Computed values

GaInO₆Zn₃ (R3m, rhombohedral)
functional: HSE06@PBE
theoretical maximum gap around the Fermi energy: 2.875 eV
theoretical HOMO-LUMO gap: 2.875 eV
experiment: GaInO6Zn3 (amorphous): optical gap = 2.95 eV (298 K, nominal target composition, film Zn content differs, Tauc plot)

Ge₄SeSnTe₄ (Cm, monoclinic)
functional: r2SCAN
theoretical maximum gap around the Fermi energy: 0.668 eV
theoretical HOMO-LUMO gap: 0.668 eV